DFT results

Calculations on the (010) facet of Ca₄PBr₅ (C2/m, #12) (film thickness 8.3 Å) with HSE yield a calculated smallest direct gap of 2.550 eV. Calculations on NaCoF3 (Cmcm) with M06-SX yield a calculated widest gap near the Fermi level of 5.591 eV, a calculated gap between filled and empty levels of 5.591 eV and a largest spin moment on one atom of 2.806 μB. When NaCoF3 (Pnma) is measured, the ordered moment is 3.4 μB (for Co, 4.2 K). Calculations on PdNiP (P4/nmm, #129) with HSE (remark: doubtful: it includes the strain energy of another functional's geometry) yield a formation energy of -0.5 eV per atom. With GGA-PBEsol, we obtain for DyNiIn₂ (Cmcm, #63) a volume of 20 Å³ per atom. Calculations on Ca₄Te₃Se (Pm3̄m, #221) with GW (G0W0 from r²SCAN) yield a calculated widest gap near the Fermi level of 3.045 eV and a calculated gap between filled and empty levels of 3.045 eV. Calculations on SrRh₂Zn₂ (I4/mmm, #139) with GGA-PBEsol yield a density of states within about 0.4 eV of the Fermi level of 0.607 states/eV per atom. With LDA+U, we obtain for the (110) facet of thortveitite-type dicobalt diphosphate (film thickness 5.0 Å) (remark: doubtful: it includes the strain energy of another functional's geometry) a surface energy of 1.0 J/m². Calculations on Mo₂V₂S₅Se₃ (P1, #1) with r²SCAN+D3(BJ) (remark: doubtful: a missing or small moment may come from starting with too little spin, or none) yield a density of states within about 0.4 eV of the Fermi level of 0.529 states/eV per atom. Calculations on Y6Al2O (Fm-3m) with SevenNet-0 (machine-learned potential) yield a bulk modulus of 53 GPa. Calculations on neutral Vac_Zn in VPd₉Zn₂ (P4/mmm, #123) (48 atoms/cell) with HSE yield a density of states within about 0.4 eV of the Fermi level of 0.644 states/eV per atom. Calculations on K2Ca2AsP (P4mm) with HSE yield a volume of 33 Å³ per atom. With DFT-LDA, we obtain for a neutral Cd-on-Ga antisite in CuCd2GaS4 (Cm) (32-atom cell) (remark: doubtful) a net spin moment of the cell of 0.004 μB and a largest spin moment on one atom of 0.001 μB. Calculations on Al_Mg in MgZrCo₄ (F4̄3m, #216) (1-in-4 replacement) with SevenNet-0 (machine-learned potential) yield a substitution energy of -0.8 eV. Calculations on the (010) facet of Ga₅P₃Sb₂ (Imm2, #44) (film thickness 10.1 Å) with GGA-PBEsol yield a surface energy of 0.6 J/m². Calculations on Zr_Cu in 2H delafossite copper aluminum dioxide (1-in-8 replacement) with r²SCAN yield a substitution energy of 0.4 eV. With r²SCAN+D4, we obtain for the (100) facet of Zn₂GaNO₂ (Cmc2₁, #36) (film thickness 14.4 Å) an electron affinity of 4.0 eV.